Calculated properties

## zinc-blende InP, C–H complex (C_P–H_i), charge 0, C3v symmetry, local vibrational mode: the highest of 4, mainly a stretch of C-H
RPBE at r2SCAN's lattice results
harmonic vibrational frequency (64-site supercell, single k-point): 2852 1/cm

## α-CaF2, Ca-vacancy-assisted migration of Ca-site Cu, path: the lowest for long-range travel, charge -2
r2SCAN results
remark: a rival form or path lies close; not checked against measurements
migration volume (positive if pressure raises the barrier): 10.3 Å³